{"compound": "chalcopyrite zinc germanium diphosphide", "space_group": "I4̄2d", "system": "(1 0 2) slab", "method": "r²SCAN+rVV10", "γ_surf [J m-2]": 1.08}
{"compound": "Dy₃U₂Ru₄", "space_group": "C2/m", "system": "(1 0 1̄) slab", "method": "DFT-r2SCAN", "γ_surf [J m-2]": 1.31}
{"compound": "SrAgBi", "space_group": "P63/mmc", "system": "(10-12) surface", "method": "r²SCAN+rVV10", "γ_surf [J m-2]": 0.72}
{"compound": "TiVI₆", "space_group": "R3", "system": "(0001) slab", "method": "DFT-r2SCAN", "γ_surf [J m-2]": 0.03}
{"compound": "LaSbTe", "space_group": "P4/nmm", "system": "(0 0 1) slab", "method": "DFT-r2SCAN", "γ_surf [J m-2]": 0.32}
{"compound": "Ta₆Ga₅", "space_group": "P6₃/mmc", "system": "(101̄2) slab", "method": "DFT-r2SCAN", "γ_surf [J m-2]": 2.28}
{"compound": "Fe6CoSi", "space_group": "P4/mmm", "system": "(001) surface", "method": "DFT-r2SCAN", "γ_surf [J m-2]": 2.26}
{"compound": "La₄NiO₈", "space_group": "Cmmm", "system": "(0 2 1) slab, spin-paired calculation", "method": "r²SCAN+U+rVV10", "γ_surf [J m-2]": 1.06}
{"compound": "Hf₆ON", "space_group": "R3̄", "system": "(011̄2) slab", "method": "DFT-r2SCAN", "γ_surf [J m-2]": 2.22}
{"compound": "KAgSn₃", "space_group": "I4mm", "system": "(1 0 1) slab", "method": "r²SCAN+rVV10", "γ_surf [J m-2]": 0.56}
{"compound": "HfTi₂O₆", "space_group": "C2/m", "system": "(0 0 1) slab", "method": "r²SCAN+rVV10", "γ_surf [J m-2]": 1.24}
{"compound": "Ga₁₆Mo₇O₄₂(SO₆)", "space_group": "Fmmm", "system": "(0 1 0) slab", "method": "DFT-r2SCAN", "γ_surf [J m-2]": 0.74}
{"compound": "CoNiPt2", "space_group": "P4/mmm", "system": "(101) surface", "method": "DFT-r2SCAN", "γ_surf [J m-2]": 2.00}
{"compound": "Ta₅Ru₆Rh", "space_group": "Immm", "system": "(1 2 3) slab", "method": "DFT-PBEsol", "γ_surf [J m-2]": 2.59}
{"compound": "LaAu", "space_group": "Pnma", "system": "(2 1 0) slab", "method": "DFT-r2SCAN", "γ_surf [J m-2]": 0.82}
{"compound": "Cu₂MgSiTe₄", "space_group": "I4̄2m", "system": "(1 0 3) slab", "method": "DFT-r2SCAN", "γ_surf [J m-2]": 0.42}
{"compound": "Zr₆Pb₂O", "space_group": "P4/mnc", "system": "(2 0 1) slab", "method": "DFT-r2SCAN", "γ_surf [J m-2]": 1.36}
{"compound": "FeIn₈(PF₆)₇F₆", "space_group": "P1", "system": "(0 0 1) slab", "method": "DFT-r2SCAN", "γ_surf [J m-2]": 0.09}
{"compound": "Sr₈Zr₇RuO₂₄", "space_group": "P1̄", "system": "(2 0 1̄) slab", "method": "DFT-r2SCAN", "γ_surf [J m-2]": 1.26}
{"compound": "Lu₂CoRu₃", "space_group": "R3̄m", "system": "(101̄1) slab", "method": "DFT-r2SCAN", "γ_surf [J m-2]": 2.19}
{"compound": "Cu₂ZnSnTeSe₃", "space_group": "P1", "system": "(1 1̄ 1) slab", "method": "r²SCAN+rVV10", "remark": "may be polar", "γ_surf [J m-2]": 0.54}
{"compound": "Fe₅Co₂", "space_group": "R3̄m", "system": "(213̄7) slab", "method": "DFT-r2SCAN", "γ_surf [J m-2]": 2.86}
{"compound": "Mg3Pd4Sb", "space_group": "R-3m", "system": "(01-15) surface", "method": "r²SCAN+rVV10", "γ_surf [J m-2]": 1.34}
{"compound": "CaCu5", "space_group": "P6/mmm", "system": "(21-31) surface", "method": "DFT-r2SCAN", "γ_surf [J m-2]": 1.37}